Computed values

Task: estimate the ωB97M-V/SMD//B3LYP-D4 result for aqueous Si-Si bond oxidation with H2O2 as the oxidant in the SiF3-Si(GeH3)3 cluster used to model SiGe (3 additional explicit water molecules, 1 M etchant, stepwise oxidation) (remark: this method missed its lab check).
Answer: electronic energy of the pre-reaction complex with respect to the separated reactants -27.5 kJ mol⁻¹, electronic energy of the first transition structure (Si–O formation accompanied by H transfer) measured from the reactants at infinite separation -18.6 kJ mol⁻¹, ΔEel(separated reactants → intermediate adduct) -32.2 kJ mol⁻¹, electronic energy of the second transition state relative to the separated reactants (2 Si-O bonds form, Si-Si breaks, O-O breaks and H transfer) 6.3 kJ/mol and electronic energy of the product complex relative to the isolated reactants -563.8 kJ mol⁻¹

Q: What does ωB97M-V/SMD//B3LYP-D4 give for aqueous HF/H3PO4 etching of the Si–O bond of Si(OH)3-OB(OH)2 (borosilicate glass cluster model) (3 more waters included explicitly, 1 mol dm⁻³ etchant with its components already associated, proceeds associatively) (remark: this method missed its lab check)?
A: The electronic energy of the pre-reaction complex with respect to the separated reactants is -42.7 kJ mol⁻¹, the electronic energy of TS1 (Si–F bond formation and 2 H transfers) relative to the separated reactants is -2.0 kJ mol⁻¹, the first-intermediate (adduct) electronic energy relative to the free reactants is -53.1 kJ mol⁻¹, the electronic energy of the second saddle point (H transfer) relative to the separated-reactant asymptote is -38.3 kJ mol⁻¹, the electronic energy of the adduct intermediate IM2 with respect to the separated reactants is -48.0 kJ mol⁻¹ and the relative electronic energy of TS3 (H transfer, separated reactants set to zero) is -44.3 kJ mol⁻¹.

Q: What does ωB97M-V/SMD//B3LYP-D4 give for the aqueous oxidation of the Si-Si bond of Si(OH)F-Si on an edge of a ten-atom cage cut from silicon and capped with H, as on a (100) face (a cluster model of silicon) by H2O2 with HCl (3 further explicit waters, etchant at 1 mol/L, its parts already together, multistep oxidation) (remark: this method missed its lab check)?
A: The electronic energy of the pre-reaction complex with respect to the separated reactants is -43.7 kJ mol⁻¹, the electronic energy of TS1 (Si–O bond formation and 2 H transfers) relative to the separated reactants is 1.5 kJ mol⁻¹, the ΔEel(separated reactants → intermediate adduct) is -1.5 kJ mol⁻¹, the electronic energy of the second transition state relative to the separated reactants (Si-O forms, Si-Si breaks, O-O breaks and 2 H transfers) is 22.4 kJ/mol and the electronic energy of the product complex relative to the isolated reactants is -574.8 kJ mol⁻¹.

Q: What does ωB97M-V/SMD//B3LYP-D4 give for cleavage of the Sn–O bond of SnF3–OSi(OH)3, a molecular model of tin silicate, by H2O2 in aqueous solution with retention of the O–O linkage (extra explicit waters: 3, etchant: 1 M, path: new group binds to the metal first) (remark: this method missed its lab check; includes the metal's uptake of water; the metal may hold too few waters; forms with a further bridge, which can be much lower, were left out)?
A: The electronic energy of the pre-reaction complex with respect to the separated reactants is -194.9 kJ mol⁻¹, the electronic energy change from the separated reactants to the first transition state (forming the Sn-O bond) is -141.2 kJ mol⁻¹, the electronic energy change from the separated reactants to the first intermediate (metal bearing a new group other than water, bond still intact) is -173.4 kJ mol⁻¹, the electronic energy ΔE of the second TS (transfer of 2 H) measured from the separated reactants is -146.0 kJ mol⁻¹, the second-intermediate electronic energy (bond not yet cleaved, incoming non-water group coordinated to the metal, zero at infinitely separated reactants) is -163.4 kJ mol⁻¹ and the ΔEel of the Sn–O bond-breaking transition state TS3 vs. separated reactants is -122.9 kJ mol⁻¹.

Task: estimate the ωB97M-V/SMD//B3LYP-D4 result for the breaking of the Si–C bond in SiF3-CH2Si(OH)3 (model cluster for SiC or SiCO) by aqueous HF (1 M etchant, 3 more waters treated explicitly, associative channel) (remark: this method missed its lab check).
Answer: electronic energy of the pre-reaction complex with respect to the separated reactants -35.9 kJ mol⁻¹, electronic energy of the first transition structure (Si–F formation accompanied by H transfer) measured from the reactants at infinite separation -26.5 kJ mol⁻¹, ΔEel(separated reactants → intermediate adduct) -56.5 kJ mol⁻¹, electronic energy of the second transition state relative to the separated reactants (Si-O forms, Si-C breaks and H transfer) 78.5 kJ/mol and electronic energy of the product complex relative to the isolated reactants -148.7 kJ mol⁻¹

Q: What does ωB97M-V/SMD//B3LYP-D4 give for Si-O bond breaking by H3PO4(aq) in SiO2 modeled as a Si(OH)3-OSiH3 cluster (1 M etchant, no further explicit water, associative path) (remark: this method missed its lab check)?
A: The electronic energy of the pre-reaction complex with respect to the separated reactants is -42.7 kJ mol⁻¹, the electronic energy of the first transition structure (Si–O formation accompanied by H transfer) measured from the reactants at infinite separation is 19.0 kJ mol⁻¹, the ΔEel(separated reactants → intermediate adduct) is -4.9 kJ mol⁻¹, the ΔE(TS2, Si–O cleavage) relative to separated reactants is -1.4 kJ mol⁻¹ and the electronic energy of the product complex relative to the isolated reactants is -26.5 kJ mol⁻¹.

Q: What does ωB97M-V/SMD//B3LYP-D4 give for aqueous-phase rupture of the Ge–Si linkage in Ge(SiH3)2(OH)-SiH3, a cluster mimicking SiGe, by OH⁻ in the presence of N(CH3)4⁺ (3 more waters included explicitly, 1 mol dm⁻³ etchant with its components already associated, proceeds associatively) (remark: this method missed its lab check)?
A: The electronic energy of the pre-reaction complex with respect to the separated reactants is -60.6 kJ mol⁻¹, the electronic energy of the first transition structure (Ge–O formation accompanied by H transfer) measured from the reactants at infinite separation is -34.6 kJ mol⁻¹, the first-intermediate (adduct) electronic energy relative to the free reactants is -49.5 kJ mol⁻¹, the ΔE_elec of INT2 (bond broken, new group on the center) vs. separated reactants is 8.6 kJ mol⁻¹, the relative electronic energy of TS3 (H transfer, separated reactants set to zero) is 29.9 kJ mol⁻¹ and the electronic energy of the product complex relative to the isolated reactants is -59.7 kJ mol⁻¹.

Task: estimate the ωB97M-V/SMD//B3LYP-D4 result for aqueous H2O2 with NH3 oxidizing the Ge-Ge bond of the germanium model cluster Ge(OH)3-GeH3 (3 extra explicit H2O, preassociated etchant at 1 mol/L, multistep oxidation) (remark: this method missed its lab check).
Answer: electronic energy of the pre-reaction complex with respect to the separated reactants -42.1 kJ mol⁻¹, electronic energy of the first transition structure (Ge–O formation accompanied by H transfer) measured from the reactants at infinite separation -20.2 kJ mol⁻¹, ΔEel(separated reactants → intermediate adduct) -40.9 kJ mol⁻¹ and electronic energy of the product complex relative to the isolated reactants -415.4 kJ mol⁻¹

Task: estimate the ωB97M-V/SMD//B3LYP-D4 result for Ti-O bond breaking by HF(aq) in TiO2 modeled as a Ti(OH)2F-OTi(OH)3 cluster (extra explicit waters: 3, etchant: 1 M, path: new group binds to the metal first) (remark: this method missed its lab check; includes the metal's uptake of water; the metal may hold too few waters; forms with a further bridge, which can be much lower, were left out).
Answer: electronic energy of the pre-reaction complex with respect to the separated reactants -101.1 kJ mol⁻¹, electronic energy change from the separated reactants to the first transition state (forming the Ti-F bond) -73.7 kJ mol⁻¹, ΔEel of the intermediate vs. separated reactants (scissile bond intact, new non-aqua ligand on the metal) -127.1 kJ mol⁻¹, ΔE(TS2, Ti–O cleavage) relative to separated reactants -86.9 kJ mol⁻¹ and electronic energy of the product complex relative to the isolated reactants -93.5 kJ mol⁻¹

Q: What does ωB97M-V/SMD//B3LYP-D4 give for the wet-etch reaction in which liquid water breaks the Si-Si bond of silicon modeled as a Si(OH)3-SiF3 cluster (extra explicit H2O: 3, medium: pure water, mechanism: associative) (remark: this method missed its lab check)?
A: The electronic energy of the pre-reaction complex with respect to the separated reactants is -45.5 kJ mol⁻¹, the electronic energy change from the separated reactants to the first transition state (forming the Si-O bond) is -24.3 kJ mol⁻¹, the first-intermediate (adduct) electronic energy relative to the free reactants is -30.9 kJ mol⁻¹, the ΔE_TS2 vs. isolated reactants, Si-Si scission + H transfer is 5.9 kJ mol⁻¹, the ΔE_elec of INT2 (bond broken, new group on the center) vs. separated reactants is -46.5 kJ mol⁻¹ and the relative electronic energy of TS3 (H transfer, separated reactants set to zero) is -34.2 kJ mol⁻¹.

Q: What does ωB97M-V/SMD//B3LYP-D4 give for H3O⁺-mediated Si–O bond hydrolysis in SiF3–OSi(OH)3 (SiO2 cluster model) in aqueous solution (1 explicit waters beyond the reactants, c(etchant) = 1 mol/L, associative) (remark: this method missed its lab check; with so few waters the separated reactants lie too high, so the etchant seems too reactive)?
A: The electronic energy of the pre-reaction complex with respect to the separated reactants is -29.5 kJ mol⁻¹, the electronic energy change from the separated reactants to the first transition state (forming the Si-O bond) is -0.5 kJ mol⁻¹, the first-intermediate (adduct) electronic energy relative to the free reactants is -12.7 kJ mol⁻¹, the electronic energy ΔE of the second TS (transfer of 2 H) measured from the separated reactants is 43.5 kJ mol⁻¹, the electronic energy of the adduct intermediate IM2 with respect to the separated reactants is 5.9 kJ mol⁻¹ and the ΔEel of the Si–O bond-breaking transition state TS3 vs. separated reactants is 6.4 kJ mol⁻¹.

Task: estimate the ωB97M-V/SMD//B3LYP-D4 result for Cd-Te bond breaking by HBr(aq) in CdTe modeled as a Cd(OH)(H2O)2-TeH cluster (3 additional explicit water molecules, 1 M preassociated etchant, incoming ligand binds to the metal first) (remark: this method missed its lab check; a structure keeps a stray imaginary mode; includes the metal's uptake of water; the metal may hold too few waters).
Answer: electronic energy of the pre-reaction complex with respect to the separated reactants -147.7 kJ mol⁻¹, electronic energy change from the separated reactants to the first transition state (forming the Cd-Br bond) -139.5 kJ mol⁻¹, ΔEel of the intermediate vs. separated reactants (scissile bond intact, new non-aqua ligand on the metal) -168.4 kJ mol⁻¹, electronic energy of the second transition state relative to the separated reactants (Cd-O forms and Cd-Te breaks) -111.2 kJ/mol and electronic energy of the product complex relative to the isolated reactants -112.4 kJ mol⁻¹